Formula & Symmetry & Case & Theory & Result \\
\hline
ordered In$_{0.6}$Ga$_{0.4}$P$_{0.4}$As$_{0.6}$ & Imm2 & -2.4% biaxial strain in the (010) plane & PET-OMat-S (machine-learned potential) & energy relative to the unstrained cell 11.41 meV/atom; mean in-plane stress, positive in tension -2.935 GPa \\
Cu2CdSiS4 & I-42m & - & BLYP & energy of formation -0.53 eV per atom \\